At the r2SCAN-D4/SMD//B3LYP-D4 level, the aqueous cleavage of the Si-O bond of Si(NH2)3-OSiH3 (a cluster model of silicon oxynitride) by HF2⁻ (3 further explicit waters, etchant at 1 mol/L, associative path) (remark: this method missed its lab check; the change with temperature is unreliable; probably overstates the barrier, as another protonated group would leave first) shows a base-10 logarithm of the per-bond Eyring rate in s⁻¹ at 80 °C and an etchant concentration of 1 mol L⁻¹ of 0.6. According to r2SCAN-D4/SMD//B3LYP-D4, the aqueous cleavage of the In-O bond of In(OH)2(H2O)-OSi(OH)3 (a cluster model of a silicate of In) by OH⁻ (3 further explicit waters, etchant at 1 mol/L, hydrolysis) (remark: this method missed its lab check; the change with temperature is unreliable; the metal has fewer neighbors than in many solids, so may react far more easily than its film; the metal may hold too few waters; ωB97M-V's barriers on metals are below measured ones; forms with a further bridge, which can be much lower, were left out) has a base-10 logarithm of the per-bond Eyring rate in s⁻¹ at 80 °C and an etchant concentration of 1 mol L⁻¹ of 9.1. According to r2SCAN-D4/SMD//B3LYP-D4, the aqueous cleavage of the Si-N bond of Si(NH2)2(OH)-NHSiH3 (a cluster model of silicon nitride) by acid hydrolysis with H3O⁺ (no further explicit waters, etchant at 1 mol/L, associative path) (remark: this method missed its lab check; the change with temperature is unreliable; probably overstates the barrier, as another protonated group would leave first; with so few waters the separated reactants lie too high, so the etchant seems too reactive; ωB97M-V's Si-N barriers are far below those from measured etch rates) has a base-10 logarithm of the per-bond Eyring rate in s⁻¹ at 80 °C and an etchant concentration of 1 mol L⁻¹ of -3.9 and a base-10 logarithm of the per-bond Eyring rate in s⁻¹ at 160 °C and an etchant concentration of 1 mol L⁻¹ of -0.8. At the r2SCAN-D4/SMD//B3LYP-D4 level, the aqueous cleavage of the Si-O bond of Si(OH)2-O in the ring Si(OH)2O(Si(OH)2O)3 (a cluster model of SiO2) by HF with H3O⁺ (3 further explicit waters, etchant at 1 mol/L, its parts already together, associative path) (remark: this method missed its lab check; the change with temperature is unreliable) shows a per-bond log10 TST rate (rate in s⁻¹) for 1 M preassociated etchant at T = 80 °C of 5.2. At the DLPNO-CCSD(T)/CBS//B3LYP-D4 plus ωB97M-V/SMD solvation level, the acidic hydrolysis of SiH3-Br with H3O⁺ in aqueous solution (Si–Br bond scission) (3 further explicit waters, etchant at 1 mol/L, associative path) (remark: this method missed its lab check; the change with temperature is unreliable; rough, as its top isn't a saddle; probably too high, as the hydronium must stay beside the bond) shows a base-10 logarithm of the per-bond Eyring rate in s⁻¹ at 80 °C and an etchant concentration of 1 mol L⁻¹ of 2.1 and a base-10 logarithm of the per-bond Eyring rate in s⁻¹ at 160 °C and an etchant concentration of 1 mol L⁻¹ of 2.4. At the PBE0-D3(BJ)/SMD//B3LYP-D4 level, the aqueous oxidation of the Ge-Si bond of GeH(SiH3)F-SiH3 (a cluster model of SiGe) by peracetic acid (3 further explicit waters, etchant at 1 mol/L, multistep oxidation) (remark: this method missed its lab check; the change with temperature is unreliable; ωB97M-V's barriers for Ge and SiGe are far above those from measured etch rates) shows a base-10 logarithm of the per-bond Eyring rate in s⁻¹ at 80 °C and an etchant concentration of 1 mol L⁻¹ of 0.1. At the PBE0-D3(BJ)/SMD//B3LYP-D4 level, the aqueous cleavage of the Si-N bond of Si(NHSiH3)3-NH2 (a cluster model of silicon nitride) by F⁻ with NH4⁺ (3 further explicit waters, etchant at 1 mol/L, its parts already together, associative path) (remark: this method missed its lab check; the change with temperature is unreliable; ωB97M-V's Si-N barriers are far below those from measured etch rates) shows a per-bond log10 TST rate (rate in s⁻¹) for 1 M preassociated etchant at T = 80 °C of 4.1. At the ωB97M-V/C-PCM//B3LYP-D4 level, Si–Ge bond cleavage in Si(GeH3)3-GeH3 (a cluster model of SiGe) by OH⁻ in aqueous solution (3 further explicit waters, etchant at 1 mol/L, associative path) (remark: this method missed its lab check; the change with temperature is unreliable; ωB97M-V's barriers for Ge and SiGe are far above those from measured etch rates) shows a base-10 logarithm of the per-bond Eyring rate in s⁻¹ at 80 °C and an etchant concentration of 1 mol L⁻¹ of 3.0. According to ωB97M-V/C-PCM//B3LYP-D4, the aqueous cleavage of the Si-O bond of Si(OH)F2-OSiH3 (a cluster model of SiO2) by water (helped by H2PO4⁻) (3 further explicit waters, etchant at 1 mol/L, associative path) (remark: this method missed its lab check; the change with temperature is unreliable) has a base-10 logarithm of the per-bond Eyring rate in s⁻¹ at 80 °C and an etchant concentration of 1 mol L⁻¹ of 6.3 and a base-10 logarithm of the per-bond Eyring rate in s⁻¹ at 160 °C and an etchant concentration of 1 mol L⁻¹ of 5.7. At the r2SCAN-D4/SMD//B3LYP-D4 level, the aqueous cleavage of the Si-O bond of SiF3-OSi(CH3)3 (a cluster model of a silylated oxide or low-k film) by HF (3 further explicit waters, etchant at 1 mol/L, associative path) (remark: this method missed its lab check; the change with temperature is unreliable) shows a base-10 logarithm of the per-bond Eyring rate in s⁻¹ at 80 °C and an etchant concentration of 1 mol L⁻¹ of 5.2. At the LC-ωPBE-D3(BJ)/SMD//B3LYP-D4 level, Si–C bond cleavage in the SiC or SiCO cluster model Si(OH)F2-CH2SiH3 by HF in aqueous solution (3 further explicit waters, etchant at 1 mol/L, associative path) (remark: this method missed its lab check; the change with temperature is unreliable) shows a base-10 logarithm of the per-bond Eyring rate in s⁻¹ at 80 °C and an etchant concentration of 1 mol L⁻¹ of -10.4. According to PBE0-D3(BJ)/SMD//B3LYP-D4, water-induced Si–Si bond scission in the Si(SiH3)3-SiH3 cluster model of silicon in aqueous solution (3 further explicit waters, in pure water, direct path with no adduct) (remark: this method missed its lab check; the change with temperature is unreliable) has a log₁₀(k_TST/s⁻¹) per bond (pure H₂O, 80 °C) of -10.7 and a log₁₀(k_TST/s⁻¹) per bond (pure H₂O, 160 °C) of -7.7. At the LC-ωPBE-D3(BJ)/SMD//B3LYP-D4 level, the aqueous cleavage of the Si-N bond of Si(NH2)3-NH2 (a cluster model of silicon nitride) by H2O2 (keeping its O-O bond) (3 further explicit waters, etchant at 1 mol/L, associative path) (remark: this method missed its lab check; the change with temperature is unreliable; ωB97M-V's Si-N barriers are far below those from measured etch rates) shows a base-10 logarithm of the per-bond Eyring rate in s⁻¹ at 80 °C and an etchant concentration of 1 mol L⁻¹ of 3.9. According to ωB97M-V/C-PCM//B3LYP-D4, the aqueous cleavage of the B-O bond of B(OH)2-OSi(OH)3 (a cluster model of borosilicate glass) by HO2⁻ (keeping its O-O bond) (3 further explicit waters, etchant at 1 mol/L, associative path) (remark: this method missed its lab check; the change with temperature is unreliable) has a base-10 logarithm of the per-bond Eyring rate in s⁻¹ at 80 °C and an etchant concentration of 1 mol L⁻¹ of 5.8. At the LC-ωPBE-D3(BJ)/SMD//B3LYP-D4 level, Si–O bond cleavage in Si(OH)3-OSn(OH)3 (tin silicate cluster model) by HF in aqueous solution (3 further explicit waters, etchant at 1 mol/L, associative path) (remark: this method missed its lab check; the change with temperature is unreliable; the metal has fewer neighbors than in many solids, so may react far more easily than its film; the metal may hold too few waters; forms with a further bridge, which can be much lower, were left out) shows a base-10 logarithm of the per-bond Eyring rate in s⁻¹ at 80 °C and an etchant concentration of 1 mol L⁻¹ of 3.4. At the ωB97M-V/C-PCM//B3LYP-D4 level, H3PO4-promoted hydrolytic cleavage of the Si–O bond of Si(NH2)3-OSiH3 (a cluster representing silicon oxynitride) in water (3 further explicit waters, etchant at 1 mol/L, associative path) (remark: this method missed its lab check; the change with temperature is unreliable; probably overstates the barrier, as another protonated group would leave first) shows a base-10 logarithm of the per-bond Eyring rate in s⁻¹ at 80 °C and an etchant concentration of 1 mol L⁻¹ of -3.6 and a base-10 logarithm of the per-bond Eyring rate in s⁻¹ at 160 °C and an etchant concentration of 1 mol L⁻¹ of -0.6. At the PBE0-D3(BJ)/SMD//B3LYP-D4 level, Ge-H bond oxidation by H2O2 in water (SiGe cluster model Ge(SiH3)3-H) (3 further explicit waters, etchant at 1 mol/L, one-step oxidation) (remark: this method missed its lab check; the change with temperature is unreliable; B3LYP-D4 and ωB97M-V disagree, so the saddle may be misplaced; ωB97M-V's barriers for Ge and SiGe are far above those from measured etch rates) shows a base-10 logarithm of the per-bond Eyring rate in s⁻¹ at 80 °C and an etchant concentration of 1 mol L⁻¹ of -7.0. According to LC-ωPBE-D3(BJ)/SMD//B3LYP-D4, Si-Cl bond scission (SiO2 with Cl residue, cluster model: Si(OSiH3)3-Cl, etchant: OH⁻, solvent: water) (3 further explicit waters, etchant at 1 mol/L, direct path with no adduct) (remark: this method missed its lab check; the change with temperature is unreliable) has a base-10 logarithm of the per-bond Eyring rate in s⁻¹ at 80 °C and an etchant concentration of 1 mol L⁻¹ of 3.2. At the r2SCAN-D4/SMD//B3LYP-D4 level, the aqueous cleavage of the Si-H bond of Si(SiH3)3-H (a cluster model of silicon) by water (helped by H3PO4) (3 further explicit waters, etchant at 1 mol/L, direct path with no adduct) (remark: this method missed its lab check; the change with temperature is unreliable) shows a base-10 logarithm of the per-bond Eyring rate in s⁻¹ at 80 °C and an etchant concentration of 1 mol L⁻¹ of -8.5 and a base-10 logarithm of the per-bond Eyring rate in s⁻¹ at 160 °C and an etchant concentration of 1 mol L⁻¹ of -6.5. At the LC-ωPBE-D3(BJ)/SMD//B3LYP-D4 level, the aqueous cleavage of the Hf-N bond of Hf(OH)3-NHHf(OH)3 (a cluster model of the oxidised surface of a nitride of Hf) by F⁻ (3 further explicit waters, etchant at 1 mol/L, a path on which the metal first binds the new group) (remark: this method missed its lab check; the change with temperature is unreliable; the metal has fewer neighbors than in many solids, so may react far more easily than its film; the metal may hold too few waters; ωB97M-V's barriers on metals are below measured ones; forms with a further bridge, which can be much lower, were left out) shows a base-10 logarithm of the per-bond Eyring rate in s⁻¹ at 80 °C and an etchant concentration of 1 mol L⁻¹ of -0.6. According to r2SCAN-D4/SMD//B3LYP-D4, the aqueous cleavage of the Si-N bond of Si(NH2)2(OH)-NH2 (a cluster model of silicon nitride) by H3PO4 (3 further explicit waters, etchant at 1 mol/L, associative path) (remark: this method missed its lab check; the change with temperature is unreliable; ωB97M-V's Si-N barriers are far below those from measured etch rates) has a base-10 logarithm of the per-bond Eyring rate in s⁻¹ at 80 °C and an etchant concentration of 1 mol L⁻¹ of 6.5 and a base-10 logarithm of the per-bond Eyring rate in s⁻¹ at 160 °C and an etchant concentration of 1 mol L⁻¹ of 7.9. At the r2SCAN-D4/SMD//B3LYP-D4 level, hydrolysis of the B-O bond in B(OH)F-OSi(OH)3 (a borosilicate glass cluster model) by water in aqueous solution (3 further explicit waters, in pure water, associative path) (remark: this method missed its lab check; the change with temperature is unreliable) shows a log₁₀(k_TST/s⁻¹) per bond (pure H₂O, 80 °C) of 7.8 and a log₁₀(k_TST/s⁻¹) per bond (pure H₂O, 160 °C) of 7.1. At the LC-ωPBE-D3(BJ)/SMD//B3LYP-D4 level, Si–O scission (cluster: Si(CH3)(OH)2-OSi(OH)3, model for: low-k SiCOH, etchant: aq. F⁻) (3 further explicit waters, etchant at 1 mol/L, associative path) (remark: this method missed its lab check; the change with temperature is unreliable) shows a base-10 logarithm of the per-bond Eyring rate in s⁻¹ at 80 °C and an etchant concentration of 1 mol L⁻¹ of 0.5. According to PBE0-D3(BJ)/SMD//B3LYP-D4, Ge–Si bond cleavage in GeHF2-SiH3 (a cluster model of SiGe) by OH⁻ in aqueous solution (3 further explicit waters, etchant at 1 mol/L, associative path) (remark: this method missed its lab check; the change with temperature is unreliable; rough, as its top isn't a saddle; ωB97M-V's barriers for Ge and SiGe are far above those from measured etch rates) has a base-10 logarithm of the per-bond Eyring rate in s⁻¹ at 80 °C and an etchant concentration of 1 mol L⁻¹ of -5.7.